Computed values

tetragonal PbTiO3 (+1.6% uniaxial strain along [110], other dimensions held) was studied in PBEsol (remark: doubtful), where its effective mass of electrons equals 0.82 m0. Within PBE, YSc2GaN4 in P4/mmm (-0.75% biaxial strain in the (001) plane) (remark: doubtful: the gap is so narrow that the bands may be inverted) is found to have an effective mass of electrons of 0.21 m0. ZrSi2N4 in Pm was studied in r2SCAN (remark: doubtful: the k-points may have missed a band edge, or a crossing of bands), where its effective mass of electrons equals 1.05 m0. Within mBJ, In2GaAlO6 in Cm (-1.2% biaxial strain in the (100) plane) is found to have an effective mass of electrons of 0.36 m0. Within r2SCAN, GeSc2TiO6 in R3 (+2% biaxial strain in the (0001) plane) is found to have an effective mass of electrons of 2.54 m0. Br1 I2 K3 in P4/mmm, tetragonal was studied in LDA, where its effective mass of electrons equals 0.29 m0. Within r2SCAN+D3(BJ), Bi1 C2 Ta1 in P6_3mc, hexagonal is found to have an effective mass of electrons of 0.51 m0. A freestanding sheet of Mo1 Te2 (+1.6% uniaxial strain in its plane, at right angles to a shortest lattice vector) was studied in PBE, where its effective mass of electrons equals 0.53 m0. Ta2O5 in Cmmm (-3% uniaxial strain along [100]) was studied in PW91 (remark: doubtful), where its effective mass of electrons equals 0.57 m0. Na2 O4 Si1 Zn1 in Pc, monoclinic (-2.4% biaxial strain in the (001) plane) was studied in PBE, where its effective mass of electrons equals 0.42 m0. Cs1 H6 Mn1 Rb1 in F-43m, cubic was studied in PBE, where its effective mass of electrons equals 3.01 m0. A sheet of In2TeSe was studied in PBEsol, where its effective mass of electrons equals 0.17 m0. Within PBE+U, Li8 O6 Sn1 in P6_3cm, hexagonal is found to have an effective mass of electrons of 0.61 m0. Within rVV10, a sheet of GeSb2Se2Te2 (-1% uniaxial strain in its plane, at right angles to a shortest lattice vector) is found to have an effective mass of electrons of 0.11 m0. Within PBEsol, Ag1 F2 Na1 in P4/mmm, tetragonal (remark: doubtful: the gap is so narrow that the bands may be inverted) is found to have an effective mass of electrons of 0.44 m0. Within rev-vdW-DF2, ordered Cd0.5Zn0.5S in P-3m1, trigonal is found to have an effective mass of electrons of 0.24 m0.